Calculated properties

monoclinic Ge3Si2C [Cm], neutral antisite Ge on the Si sublattice (Ge(Si)) (next to 2 C), 36 atoms per supercell, pure elements as reference by PET-MAD-S 1.6 (machine-learned potential) -> energy of formation 0.24 eV
(10-10) lonsdaleite elemental silicon surface, H-capped slab of thickness 16.6 Å by BLYP -> ionization energy 4.36 eV
triclinic YSc2AlN4 (yttrium scandium aluminum nitride) [P1] by LDA -> mean atomic volume 11.3 Å³/atom
Sr2FeH6 [Fm-3m], (111) surface, 4.3 Å film by SevenNet-l3i5 (machine-learned potential) -> γ_surf 0.25 J/m2
argutite (germanium(IV) oxide), (110) facet, 6.3 Å slab by MACE-MPA-0 (machine-learned potential) -> γ_surf 0.78 J/m2
monoclinic SnGeO4 [Pc], Al incorporated on the Ge sublattice (Al(Ge)), 1 of 4 replaced by SCAN -> calculated widest gap in the density of states around E_F 2.308 eV, calculated energy of the lowest unoccupied state relative to the highest occupied state 0.651 eV
monoclinic GaIn2AsP2 [Cc] by r2SCAN -> calculated E_g 1.15 eV
C14 Al2Hf [P6_3/mmc], neutral antisite Al on the Hf sublattice (Al(Hf)), Hf-rich limit, 36-atom supercell by PET-OMat-S (machine-learned potential) -> energy of formation 2.42 eV
(110) B2 cobalt monoaluminide surface [Pm-3m], 12.1 Å slab by EAM (force field) -> γ_surf 1.11 J/m2
orthorhombic Mg2K2SbAs [Imma] by LDA (VWN) -> calculated E_g 1.10 eV
GaAlSbBi [R3m], (11-20) surface, 9.0 Å film by MACE-MPA-0 (machine-learned potential) -> γ_surf 0.40 J/m2
hexagonal WVS4 (tungsten vanadium sulfide) [P-6m2] by LDA -> near-Fermi-level density of states (DOS, window half-width ≈ 0.4 eV) 0.403 states/eV per atom, largest local magnetic moment (spin contribution) 0.000 Bohr magnetons
(001) rutile tin(IV) oxide surface, 9.6 Å slab by rigid-ion Morse (force field) -> γ_surf 2.50 J/m2
LaAgO2 [R-3m] by HSE06@PBE -> calculated minimum direct band gap 4.427 eV
(10-10) hcp elemental ruthenium surface, 7.0 Å slab by PBE -> E_vac − E_F 4.80 eV [experimental value: work function = 4.6 eV (single crystal, (10-10) face, recommended from several methods)]
trigonal AlGa2P2As [P3m1], Se incorporated on the As sublattice (Se(As)), 1 of 4 replaced by PBEsol -> a 3.918 Å, length of lattice vector c 9.577 Å, mean dopant–neighbour distance over the 4 closest atoms 2.527 Å, relative variation of the volume per atom 0.918 %